Calculated properties

1. P-4m2 phase of Si3Ge with gallium substituted for 0.694% of its silicon atoms (2.5×10²⁰ dopants per cm³), ordered alloy, neutral dopant supercell, mm2 site bonded to 2 Si and 2 Ge, cell not relaxed after doping (undoped r2SCAN lattice), no spin-orbit: r2SCAN (remark: the same calculation in HSE06 missed its lab check; another form is close in energy, and other methods may prefer it) calculated band gap change of the undoped host at the same hole concentration in a jellium background 0.005 eV, hole optical effective mass (undoped host, same hole concentration, jellium background) 0.317 m_0, unscreened plasma energy of the undoped host at the same hole concentration with a jellium background 1.04 eV
2. the reaction SiHCl3* → SiHCl2* + Cl* on Si-terminated tetragonal MoSi2(112) precovered with 4.0 PF3 per nm², 1.24 nm² cell: harmonic transition-state theory on r²SCAN+rVV10//rev-vdW-DF2 (remark: the same calculation in rev-vdW-DF2 missed its lab check on clean surfaces' barriers; the layer has a lower arrangement that the search missed; the search may have missed a lower arrangement of the layer; any barrier to entering the layer is left out; only an estimate, as no saddle converged) log10(reaction probability per collision from the gas) at 300 °C, site blocking by the layer ignored -6.6
3. non-crystalline Ga-Zn oxide of metal composition Ga:Zn = 1:2, Zn atom (neighbours O at 1.93, 2.18 and 2.36 Å; H at 1.53 Å; nearest metal Zn at 2.83 Å; 1.53 Å from the defect) at an O vacancy holding two H (charge 0; as two H on metals; the missing O was bonded to 1 Ga and 3 Zn; nearest metals Ga at 1.8 Å, Zn at 2.1 Å, Zn at 2.2 Å, Zn at 3.1 Å and Zn at 3.2 Å): r2SCAN (remark: such values missed their lab check; a learned potential made the glass; includes a lasting rearrangement of the glass) C_Q(⁶⁷Zn) -52.5 MHz, electric-field-gradient (EFG) asymmetry η 0.79
4. gas-phase oxidative addition Ir(EtCp)(CO) + H2O → IrH(EtCp)(OH)(CO): ωB97M-V//ωB97X-D3(BJ) Eckart tunneling coefficient of the highest-lying TS along the singlet reaction path at 100 °C 1, Eckart tunneling coefficient of the highest-lying TS along the singlet reaction path at 200 °C 1, Eckart tunneling coefficient of the highest-lying TS along the singlet reaction path at 300 °C 1, Eckart tunneling coefficient of the highest-lying TS along the singlet reaction path at 400 °C 1
5. C_O with added H near the a-SiO2/a-InGaZnO4 interface, z = 4.0 Å into amorphous InGaZnO4, with z = 0 at interface 1: r2SCAN (remark: one site in one model; includes a wider rearrangement of the stack; an unsure charge correction; the passivant doesn't stay bonded at the defect; not checked against measurements) binding energy E_b referenced to an isolated H atom, positive for a bound state, for the Fermi level at the valence band maximum of amorphous InGaZnO4 5.14 eV, binding energy with respect to atomic H (positive = exothermic binding) at E_F = E_V + E_g/2 of amorphous InGaZnO4 4.39 eV, E_b(H) at E_F = E_C of a-InGaZnO4 (vs. free H atom, E_b > 0 means bound) 3.44 eV
6. the aqueous conversion of [Ag(C3H2O4)2]³⁻ (linear, singlet, ligand bound by 2 carboxyl O) to [Ag(C3H2O4)2]³⁻ (T-shaped, singlet, ligand bound by 3 carboxyl O), ligand, in any protonation state: malonate: ωB97M-V/SMD//B3LYP-D4 with no outer waters (remark: not checked against measurements) standard ΔG at 25 °C 0.0 kJ/mol
7. diamond-cubic Ge in Fd-3m, interstitial P, charge -1, no free-carrier scattering, 1e20 defects/cm³: r²SCAN + T-matrix and Boltzmann transport (remark: this method missed its lab check on dopants that give free carriers; rough, as its electronic state depends on the k-points; rough, as an atom is too loosely held to be harmonic; sensitive to a small gap between the defect's levels) mode-averaged phonon-defect scattering rate at ν = 0.5 THz 0.059 ns⁻¹, mode-averaged phonon-defect scattering rate at ν = 1 THz 1.3 ns⁻¹, mode-averaged phonon-defect scattering rate at ν = 1.5 THz 58 ns⁻¹, mode-averaged phonon-defect scattering rate at ν = 2 THz 100 ns⁻¹, mode-averaged phonon-defect scattering rate at ν = 3 THz 77 ns⁻¹, mode-averaged phonon-defect scattering rate at ν = 4 THz 54 ns⁻¹
8. clean (10-10) surface of GaN, N atom (in C4H13N2Si; bonded to 2 C and Si, and to Ga of the surface) of reacted SiH(NMe2)3 (split into C4H13N2Si (on Ga and N) and C2H6N (on Ga)), surface coverage 1.01 nm⁻²: r²SCAN on r²SCAN+rVV10 geometries (remark: other products may be lower) ground-state QTAIM charge of N -1.44 e, Bader charge of N with the core hole (hole charge included) -1.29 e, adsorbate's uptake of Bader electrons in response to core ionisation (overstates the charge transfer) 0.24